DFT results

* wurtzite aluminium antimonide, (11-20) facet, 8.7 Å thick film: HSE06@PBE electron affinity 3.54 eV; vs measured: AlSb (zincblende, F-43m): electron affinity 3.6 eV (300 K)
* scheelite-type rubidium pertechnetate (I4₁/a, tetragonal), (001) facet, 13.1 Å thick film: DFT-PBE electron affinity 3.82 eV
* ordered Sb₂Se₁.₅Te₁.₅ (Pm, monoclinic), freestanding sheet, thickness of 3 layers: DFT-HSE06 (remark: doubtful) electron affinity 5.02 eV
* ZrSnSe₄ (Imma, orthorhombic), (110) facet, 10.9 Å thick film: DFT-PBE electron affinity 5.26 eV
* β-germanium(IV) nitride, (0001) facet, 6.2 Å thick film: PBE0@PBE electron affinity 4.46 eV
* HfSnS₄ (C2/m, monoclinic), freestanding sheet, thickness of 3 layers: PW91 electron affinity 6.38 eV
* ordered Si₀.₅Ge₀.₅ (Ama2, orthorhombic), (100) facet, film thickness: 3.9 Å, termination: H: DFT-PBEsol electron affinity 2.95 eV
* GaAl₂PAs₂ (P3m1, trigonal), (11-20) facet, 7.9 Å thick film: DFT-PBEsol electron affinity 4.30 eV